* Ga1 In1 S2, ultrathin sheet, 2L, θ = 180°, S atop Ga: PBE+D3 (remark: doubtful) ionization energy 5.7 eV
* cobalt dioxide (CoO$_2$), ultrathin sheet: LDA+U ionization energy 8.6 eV